According to HSE06, W2CdCaO8 (space group I-4, No. 82) has a formation energy from the elements of -2.25 eV per atom.
At the r2SCAN level, TiV2C3 (space group C2/m) shows a formation energy from the elements of -0.69 eV per atom.
At the r2SCAN level, BeRu48Ta16 (space group P3m1, No. 156) (treated as non-magnetic) shows a formation energy from the elements of 0.07 eV per atom.
At the OFR2 level, Co3Fe2 (space group I4/mmm, No. 139) shows a formation energy from the elements of -0.09 eV per atom.
According to r2SCAN, Ca3Pt2In (space group Fd-3m) has a formation energy from the elements of -0.73 eV per atom.
At the r2SCAN+rVV10 level, Zn2MgO3 (space group Cmc2_1, No. 36) shows a formation energy from the elements of -2.08 eV per atom.
According to r2SCAN+rVV10, SnSeS (space group P21/c) has a formation energy from the elements of -0.37 eV per atom.
According to r2SCAN+rVV10, Bi2PdSr (space group P4/nmm, No. 129) has a formation energy from the elements of -0.64 eV per atom.
At the r2SCAN+rVV10 level, α-elemental tin (space group Fd-3m, No. 227) shows a formation energy from the elements of 0.00 eV per atom. Measurements on it find a formation enthalpy of -0.5 kcal/mol (gray, 298 K).
According to r2SCAN+rVV10, CZSiS (space group Pmn2_1, No. 31) has a formation energy from the elements of -0.68 eV per atom.
At the r2SCAN level, Sc5As4Te (space group Immm, No. 71) shows a formation energy from the elements of -1.55 eV per atom.
At the HSE06 level, ZrLa2O5 (space group C2/c, No. 15) shows a formation energy from the elements of -3.57 eV per atom.